Computed values

compound, symmetry, system, method, result
Al2Sr3As4, No. 15, under an applied pressure of 1 GPa, r²SCAN, longest distance from Sr to its first shell of neighbours 3.966 Å; change in volume -1.943 %
SrCa3Te2S2, Cmmm, +1.5% biaxial strain in the (001) plane, r²SCAN, longest distance from Sr to its first shell of neighbours 3.217 Å; strain normal to the (001) plane -0.860 %